Computed values

Cd3 S3 Sn1 Te1 (Amm2), on the lattice of Pb3SnS3Te by DFT (LDA) => near-Fermi-level density of states (DOS, window half-width ≈ 0.2 eV) 0.078 states/eV per atom
In3Te4 (R-3m), +3% uniaxial strain along [0001], other dimensions held by rVV10 => near-Fermi-level density of states (DOS, window half-width ≈ 0.2 eV) 0.246 states/eV per atom, energy relative to the unstrained structure 3.371 meV per atom, σ (uniaxial, tension positive) 1.030 GPa